Computed values

Formula	Case	Method	Remark	Result
amorphous phase of In-Ga-Zn-O with 1:3:2 cation stoichiometry	H atom (neighbours In at 2.25 Å (which has 4 O); nearest O at 2.32 and 2.63 Å) with the most spin in its sphere at interstitial H (charge 0; as H on metal; nearest metals In at 2.2 Å, Ga at 2.7 Å, Ga at 2.9 Å, Zn at 3.0 Å and Zn at 3.0 Å)	DFT-r2SCAN	a learned potential made the glass; this form is never the stable one in HSE06	isotropic part of the ¹H hyperfine tensor 1226 MHz; smallest-magnitude principal value of the ¹H hyperfine tensor 1224 MHz; A_mid(¹H) (hyperfine principal value of intermediate magnitude) 1225 MHz; strongest principal hyperfine coupling to the hydrogen-1 nucleus 1228 MHz
amorphous ternary oxide containing indium and zinc in a mole ratio of 1 to 5	H atom (neighbours Zn at 1.67 Å (which has 4 O), Zn at 1.72 Å (3 O); nearest O at 2.33 and 2.37 Å) at interstitial H (charge 0; as H on metal; nearest metals Zn at 1.7 Å, Zn at 1.7 Å, Zn at 2.5 Å, Zn at 2.9 Å and Zn at 3.0 Å)	DFT-r2SCAN	a learned potential made the glass; the structure isn't a minimum in HSE06; this form is never the stable one in HSE06	isotropic part of the ¹H hyperfine tensor 556 MHz; smallest-magnitude principal value of the ¹H hyperfine tensor 554 MHz; A_mid(¹H) (hyperfine principal value of intermediate magnitude) 556 MHz; strongest principal hyperfine coupling to the hydrogen-1 nucleus 557 MHz
amorphous InGaZnO4 quenched at 270 K/ps	H atom (neighbours Zn at 1.79 Å (which has 4 O), In at 2.06 Å (4 O); nearest O at 2.43 and 2.52 Å) with the most spin in its sphere at interstitial H (charge 0; as H on metal; nearest metals Zn at 1.8 Å, In at 2.1 Å, In at 2.7 Å, Ga at 3.2 Å and In at 3.5 Å)	HSE06 on r2SCAN geometries	a learned potential made the glass; the structure isn't a minimum in HSE06; this form is never the stable one in HSE06	isotropic part of the ¹H hyperfine tensor 785 MHz; smallest-magnitude principal value of the ¹H hyperfine tensor 782 MHz; A_mid(¹H) (hyperfine principal value of intermediate magnitude) 784 MHz; strongest principal hyperfine coupling to the hydrogen-1 nucleus 789 MHz
amorphous ternary oxide containing gallium and zinc in a mole ratio of 5 to 1	H that isn't a hydroxyl's at an O vacancy holding two H (charge +1; with a neutral H atom or a hole on O)	LAK on r2SCAN geometries	not checked against measurements; a learned potential made the glass; such forms are almost never the stable ones	⟨a_iso(¹H)⟩ over 4 sites 539 MHz; lowest of 4 site values of the isotropic ¹H hyperfine parameter 4 MHz; isotropic part of the ¹H hyperfine tensor (highest value among 4 sites) 1280 MHz; SD (1σ) of ¹H a_iso over 4 sites 612 MHz
amorphous phase of In-Ga-Zn-O with 1:1:2 cation stoichiometry	H atom (neighbours Zn at 2.20 Å (which has 4 O), In at 2.25 Å (5 O); nearest O at 1.83 and 2.63 Å; H at 0.787 Å) at an O vacancy holding two H (charge +1; as H2; the missing O was bonded to 2 In and 2 Zn; nearest metals In at 2.1 Å, Zn at 2.3 Å, In at 2.6 Å, Zn at 3.0 Å and Ga at 3.4 Å)	DFT-r2SCAN	not checked against measurements; a learned potential made the glass; it may ionize in a larger cell; this form is never the stable one in HSE06	isotropic part of the ¹H hyperfine tensor 135 MHz; smallest-magnitude principal value of the ¹H hyperfine tensor 133 MHz; A_mid(¹H) (hyperfine principal value of intermediate magnitude) 135 MHz; strongest principal hyperfine coupling to the hydrogen-1 nucleus 138 MHz
amorphous Ga2O3	H atom (neighbours Ga at 1.59 Å (which has 4 O), Ga at 2.12 Å (4 O), Ga at 2.14 Å (5 O); nearest O at 2.49 and 2.56 Å) at an O vacancy holding one H (charge 0; as H on metal; the missing O was bonded to 3 Ga; nearest metals Ga at 1.7 Å, Ga at 1.9 Å, Ga at 2.1 Å, Ga at 2.8 Å and Ga at 3.1 Å)	DFT-r2SCAN	not checked against measurements; a learned potential made the glass; this form is never the stable one in HSE06	isotropic part of the ¹H hyperfine tensor 50.3 MHz; smallest-magnitude principal value of the ¹H hyperfine tensor 45.5 MHz; A_mid(¹H) (hyperfine principal value of intermediate magnitude) 47.7 MHz; strongest principal hyperfine coupling to the hydrogen-1 nucleus 57.6 MHz
amorphous ternary oxide containing gallium and zinc in a mole ratio of 1 to 1	H atom (neighbours Zn at 1.79 Å (which has 4 O), Zn at 1.90 Å (3 O), Zn at 2.21 Å (4 O); nearest O at 2.42 and 2.47 Å) with the most spin in its sphere at interstitial H (charge 0; as H on metal; nearest metals Zn at 1.8 Å, Zn at 1.9 Å, Zn at 2.2 Å, Zn at 2.6 Å and Zn at 2.8 Å)	LAK on r2SCAN geometries	a learned potential made the glass; the structure isn't a minimum in HSE06; this form is never the stable one in HSE06	isotropic part of the ¹H hyperfine tensor 702 MHz; smallest-magnitude principal value of the ¹H hyperfine tensor 700 MHz; A_mid(¹H) (hyperfine principal value of intermediate magnitude) 701 MHz; strongest principal hyperfine coupling to the hydrogen-1 nucleus 704 MHz
amorphous In-Ga-Zn oxide (In:Ga:Zn = 3:1:2)	H atom (neighbours Zn at 1.69 Å (which has 3 O), Zn at 1.96 Å (4 O); nearest O at 2.34 and 2.52 Å) with the most spin in its sphere at an O vacancy holding two H (charge +1; as two H on metals; the missing O was bonded to 2 In, 1 Ga and 1 Zn; nearest metals In at 2.1 Å, In at 2.1 Å, Ga at 2.3 Å, Zn at 2.8 Å and Ga at 3.3 Å)	LAK on r2SCAN geometries	a learned potential made the glass; this form is never the stable one in HSE06	isotropic part of the ¹H hyperfine tensor 809 MHz; smallest-magnitude principal value of the ¹H hyperfine tensor 807 MHz; A_mid(¹H) (hyperfine principal value of intermediate magnitude) 809 MHz; strongest principal hyperfine coupling to the hydrogen-1 nucleus 811 MHz
amorphous ternary oxide containing indium and gallium in a mole ratio of 1 to 5	H atom (neighbours Ga at 1.57 Å (which has 3 O); nearest O at 2.66 and 2.73 Å) at an O vacancy holding one H (charge 0; as H on metal; the missing O was bonded to 1 In and 2 Ga; nearest metals Ga at 1.9 Å, In at 2.1 Å, Ga at 2.1 Å, Ga at 3.1 Å and Ga at 3.6 Å)	LAK on r2SCAN geometries	not checked against measurements; a learned potential made the glass; this form is never the stable one in HSE06	isotropic part of the ¹H hyperfine tensor 64.3 MHz; smallest-magnitude principal value of the ¹H hyperfine tensor 58.2 MHz; A_mid(¹H) (hyperfine principal value of intermediate magnitude) 59.6 MHz; strongest principal hyperfine coupling to the hydrogen-1 nucleus 75.0 MHz
amorphous ternary oxide containing indium and gallium in a mole ratio of 1 to 1	H atom (neighbours Ga at 1.58 Å (which has 3 O), In at 2.29 Å (5 O); nearest O at 2.75 and 2.84 Å) at an O vacancy holding one H (charge 0; as H on metal; the missing O was bonded to 2 In and 1 Ga; nearest metals Ga at 1.8 Å, In at 2.3 Å, In at 2.6 Å, In at 3.7 Å and In at 3.7 Å)	DFT-r2SCAN	not checked against measurements; a learned potential made the glass; it may ionize in a larger cell; this form is never the stable one in HSE06	isotropic part of the ¹H hyperfine tensor 16.9 MHz; smallest-magnitude principal value of the ¹H hyperfine tensor 12.6 MHz; A_mid(¹H) (hyperfine principal value of intermediate magnitude) 12.8 MHz; strongest principal hyperfine coupling to the hydrogen-1 nucleus 25.4 MHz
amorphous ternary oxide containing gallium and zinc in a mole ratio of 1 to 5	H atom (neighbours Zn at 1.59 Å (which has 3 O), Zn at 1.72 Å (3 O); nearest O at 2.45 and 2.66 Å) at interstitial H (charge 0; as H on metal; nearest metals Zn at 1.6 Å, Zn at 1.7 Å, Zn at 2.6 Å, Zn at 2.7 Å and Ga at 3.3 Å)	LAK on r2SCAN geometries	a learned potential made the glass; the structure isn't a minimum in HSE06; this form is never the stable one in HSE06	isotropic part of the ¹H hyperfine tensor 308 MHz; smallest-magnitude principal value of the ¹H hyperfine tensor 306 MHz; A_mid(¹H) (hyperfine principal value of intermediate magnitude) 307 MHz; strongest principal hyperfine coupling to the hydrogen-1 nucleus 310 MHz
amorphous phase of In-Ga-Zn-O with 3:1:1 cation stoichiometry	H atom (neighbours Zn at 1.82 Å (which has 3 O), Zn at 1.98 Å (4 O); nearest O at 2.49 and 2.70 Å) with the most spin in its sphere at an O vacancy holding two H (charge +1; as two H on metals; the missing O was bonded to 1 In and 3 Zn; nearest metals Zn at 2.0 Å, Zn at 2.1 Å, In at 2.2 Å, Zn at 2.8 Å and Zn at 3.3 Å)	DFT-r2SCAN	a learned potential made the glass; the structure isn't a minimum in HSE06; this form is never the stable one in HSE06	isotropic part of the ¹H hyperfine tensor 584 MHz; smallest-magnitude principal value of the ¹H hyperfine tensor 582 MHz; A_mid(¹H) (hyperfine principal value of intermediate magnitude) 583 MHz; strongest principal hyperfine coupling to the hydrogen-1 nucleus 586 MHz
amorphous phase of In-Ga-Zn-O with 2:3:1 cation stoichiometry	H atom (neighbours Zn at 1.75 Å (which has 4 O), Ga at 2.19 Å (4 O); nearest O at 2.02 and 2.40 Å) at interstitial H (charge 0; as H on metal; nearest metals Zn at 1.8 Å, Ga at 2.2 Å, In at 2.5 Å, Ga at 3.2 Å and Ga at 3.4 Å)	LAK on r2SCAN geometries	a learned potential made the glass; the structure isn't a minimum in HSE06; this form is never the stable one in HSE06	isotropic part of the ¹H hyperfine tensor 762 MHz; smallest-magnitude principal value of the ¹H hyperfine tensor 760 MHz; A_mid(¹H) (hyperfine principal value of intermediate magnitude) 762 MHz; strongest principal hyperfine coupling to the hydrogen-1 nucleus 765 MHz
amorphous In-Ga-Zn oxide (In:Ga:Zn = 1:1:4)	H atom (neighbours Zn at 1.63 Å (which has 3 O), Ga at 1.83 Å (4 O); nearest O at 2.42 and 2.43 Å) at an O vacancy holding one H (charge 0; as H on metal; the missing O was bonded to 2 Ga and 2 Zn; nearest metals Zn at 1.4 Å, Ga at 1.9 Å, Ga at 2.3 Å, Zn at 2.6 Å and Zn at 3.0 Å)	HSE06 on r2SCAN geometries	not checked against measurements; a learned potential made the glass; this form is never the stable one in HSE06	isotropic part of the ¹H hyperfine tensor 116 MHz; smallest-magnitude principal value of the ¹H hyperfine tensor 112 MHz; A_mid(¹H) (hyperfine principal value of intermediate magnitude) 115 MHz; strongest principal hyperfine coupling to the hydrogen-1 nucleus 121 MHz
amorphous In-Zn oxide (In:Zn = 1:1)	H atom (neighbours Zn at 1.71 Å (which has 4 O), In at 2.09 Å (5 O); nearest O at 2.23 and 2.47 Å) with the most spin in its sphere at interstitial H (charge 0; as H on metal; nearest metals Zn at 1.7 Å, In at 2.1 Å, Zn at 2.4 Å, Zn at 2.9 Å and In at 3.0 Å)	LAK on r2SCAN geometries	a learned potential made the glass; the structure isn't a minimum in HSE06; this form is never the stable one in HSE06	isotropic part of the ¹H hyperfine tensor 728 MHz; smallest-magnitude principal value of the ¹H hyperfine tensor 726 MHz; A_mid(¹H) (hyperfine principal value of intermediate magnitude) 727 MHz; strongest principal hyperfine coupling to the hydrogen-1 nucleus 731 MHz
amorphous ternary oxide containing gallium and zinc in a mole ratio of 2 to 1	H atom (neighbours Zn at 1.77 Å (which has 4 O), Ga at 1.95 Å (4 O); nearest O at 2.10 and 2.25 Å) with the most spin in its sphere at an O vacancy holding two H (charge +1; as two H on metals; the missing O was bonded to 2 Ga and 2 Zn; nearest metals Ga at 2.2 Å, Zn at 2.4 Å, Ga at 2.4 Å, Zn at 2.6 Å and Ga at 3.6 Å)	LAK on r2SCAN geometries	a learned potential made the glass; this form is never the stable one in HSE06	isotropic part of the ¹H hyperfine tensor 858 MHz; smallest-magnitude principal value of the ¹H hyperfine tensor 854 MHz; A_mid(¹H) (hyperfine principal value of intermediate magnitude) 858 MHz; strongest principal hyperfine coupling to the hydrogen-1 nucleus 861 MHz
amorphous In-Ga-Zn oxide (In:Ga:Zn = 1:2:1)	H atom (neighbours Ga at 1.58 Å (which has 3 O); nearest O at 2.45 and 2.64 Å) at an O vacancy holding one H (charge 0; as H on metal; the missing O was bonded to 2 Ga and 1 Zn; nearest metals Ga at 1.6 Å, Zn at 2.1 Å, Ga at 2.3 Å, Ga at 3.1 Å and Zn at 3.1 Å)	HSE06 on r2SCAN geometries	not checked against measurements; a learned potential made the glass; this form is never the stable one in HSE06	isotropic part of the ¹H hyperfine tensor 31.4 MHz; smallest-magnitude principal value of the ¹H hyperfine tensor 27.9 MHz; A_mid(¹H) (hyperfine principal value of intermediate magnitude) 29.2 MHz; strongest principal hyperfine coupling to the hydrogen-1 nucleus 37.0 MHz
amorphous In-Zn oxide (In:Zn = 2:1)	H atom (neighbours Zn at 1.72 Å (which has 4 O); nearest O at 2.31 and 2.35 Å) with the most spin in its sphere at interstitial H (charge 0; as H on metal; nearest metals Zn at 1.7 Å, Zn at 2.4 Å, In at 2.8 Å, In at 3.1 Å and Zn at 3.2 Å)	LAK on r2SCAN geometries	a learned potential made the glass; the structure isn't a minimum in HSE06; this form is never the stable one in HSE06	isotropic part of the ¹H hyperfine tensor 957 MHz; smallest-magnitude principal value of the ¹H hyperfine tensor 956 MHz; A_mid(¹H) (hyperfine principal value of intermediate magnitude) 957 MHz; strongest principal hyperfine coupling to the hydrogen-1 nucleus 958 MHz
amorphous ternary oxide containing gallium and zinc in a mole ratio of 1 to 2	H atom (neighbours Zn at 1.74 Å (which has 4 O), Zn at 1.83 Å (4 O), Zn at 1.87 Å (4 O); nearest O at 2.28 and 2.35 Å) at interstitial H (charge 0; as H on metal; nearest metals Zn at 1.7 Å, Zn at 1.8 Å, Zn at 1.9 Å, Zn at 2.8 Å and Zn at 3.5 Å)	DFT-r2SCAN	a learned potential made the glass; the structure isn't a minimum in HSE06; this form is never the stable one in HSE06	isotropic part of the ¹H hyperfine tensor 582 MHz; smallest-magnitude principal value of the ¹H hyperfine tensor 581 MHz; A_mid(¹H) (hyperfine principal value of intermediate magnitude) 582 MHz; strongest principal hyperfine coupling to the hydrogen-1 nucleus 584 MHz
amorphous ternary oxide containing indium and gallium in a mole ratio of 1 to 2	H atom (neighbours Ga at 1.61 Å (which has 4 O), In at 2.11 Å (3 O); nearest O at 2.44 and 2.56 Å) at an O vacancy holding one H (charge 0; as H on metal; the missing O was bonded to 1 In and 3 Ga; nearest metals Ga at 2.1 Å, In at 2.1 Å, Ga at 2.3 Å, Ga at 2.4 Å and Ga at 3.3 Å)	HSE06 on r2SCAN geometries	not checked against measurements; a learned potential made the glass; this form is never the stable one in HSE06	isotropic part of the ¹H hyperfine tensor 59.7 MHz; smallest-magnitude principal value of the ¹H hyperfine tensor 49.3 MHz; A_mid(¹H) (hyperfine principal value of intermediate magnitude) 49.7 MHz; strongest principal hyperfine coupling to the hydrogen-1 nucleus 80.1 MHz